- GaSO3H (P-1, no. 2): GGA-PBEsol electron effective mass m* 0.98 mₑ